Task: estimate the LAK on r2SCAN geometries result for a Ga atom (bonded to 6 O at 1.92 to 2.01 Å) in gallium zinc oxide (amorphous, 5 Ga per 1 Zn) (quenched structure 4, no defects) (remark: such values missed their lab check; a learned potential made the glass).
Answer: ⁷¹Ga quadrupole coupling C_Q (eQV_zz/h) 2.7 MHz

Q: What does r2SCAN with semicore states give for a Ga atom (bonded to 4 O at 1.82 to 1.93 Å) in indium gallium oxide (amorphous, 1 In per 2 Ga) (quenched structure 6, no defects) (remark: such values missed their lab check; a learned potential made the glass)?
A: The ⁷¹Ga quadrupole coupling C_Q (eQV_zz/h) is 26.2 MHz.

Q: What does HSE06 on r2SCAN geometries give for a Ga atom (bonded to 4 O; 3.58 Å from the defect) at an O vacancy holding one H (charge +1; as H on metal; the missing O was bonded to 3 Ga; nearest metals Ga at 1.8 Å, Ga at 1.9 Å, Ga at 2.8 Å, Ga at 3.5 Å and Ga at 3.7 Å) in gallium zinc oxide (amorphous, 2 Ga per 1 Zn) (remark: such values missed their lab check; a learned potential made the glass; includes a lasting rearrangement of the glass)?
A: The ⁷¹Ga quadrupole coupling C_Q (eQV_zz/h) is 16.4 MHz.

Task: estimate the r²SCAN result for a Ga atom (bonded to 4 O; to 5 O without the defect; 2.74 Å from the defect) at interstitial H (charge -1; as H on metal; nearest metals Ga at 1.5 Å, Ga at 2.2 Å, Ga at 2.7 Å, Ga at 2.8 Å and Ga at 2.9 Å) in amorphous Ga2O3 (remark: such values missed their lab check; a learned potential made the glass; usually not the lowest form at this charge).
Answer: ⁷¹Ga quadrupole coupling C_Q (eQV_zz/h) -18.5 MHz and asymmetry parameter η of the electric field gradient tensor 0.71

Task: estimate the r²SCAN result for a Ga atom (bonded to 4 O; 3.54 Å from the defect) at an O vacancy (charge +2; the missing O was bonded to 2 Ga and 1 Zn; nearest metals Ga at 2.0 Å, Zn at 2.1 Å, Zn at 2.7 Å, Ga at 3.2 Å and Ga at 3.2 Å) in amorphous indium gallium zinc oxide with an atomic ratio of In:Ga:Zn = 2:3:1 (remark: such values missed their lab check; a learned potential made the glass; includes a lasting rearrangement of the glass).
Answer: ⁷¹Ga quadrupole coupling C_Q (eQV_zz/h) 19.4 MHz and asymmetry parameter η of the electric field gradient tensor 0.74

Task: estimate the r²SCAN result for a Ga atom (bonded to 5 O; 3.30 Å from the defect) at an O vacancy (charge +2; the missing O was bonded to 3 Ga; nearest metals Ga at 1.8 Å, Ga at 1.9 Å, Ga at 3.3 Å, Ga at 3.5 Å and Ga at 3.6 Å) in indium gallium oxide (amorphous, 1 In per 5 Ga) (remark: such values missed their lab check; a learned potential made the glass; includes a lasting rearrangement of the glass; the sign means little, as η is near 1).
Answer: ⁷¹Ga quadrupole coupling C_Q (eQV_zz/h) 12.0 MHz and asymmetry parameter η of the electric field gradient tensor 0.90

Q: What does HSE06 on r2SCAN geometries give for a Ga atom (bonded to 4 O; to 6 O without the defect; 3.99 Å from the defect) at interstitial H (charge -1; as a hydroxyl; nearest metals Ga at 2.5 Å, In at 2.7 Å, In at 2.8 Å, In at 3.2 Å and Ga at 3.2 Å) in amorphous indium gallium zinc oxide with an atomic ratio of In:Ga:Zn = 1:4:1 (remark: such values missed their lab check; a learned potential made the glass; metals trap two of the electrons, and in HSE06 such forms are almost never as stable as charge +1)?
A: The ⁷¹Ga quadrupole coupling C_Q (eQV_zz/h) is 26.0 MHz.

Task: estimate the LAK on r2SCAN geometries result for a Ga atom (bonded to 4 O at 1.81 to 1.89 Å) (the higher in coupling of 2 such) in gallium zinc oxide (amorphous, 1 Ga per 1 Zn) (quenched structure 6, no defects) (remark: such values missed their lab check; a learned potential made the glass).
Answer: ⁷¹Ga quadrupole coupling C_Q (eQV_zz/h) -16.0 MHz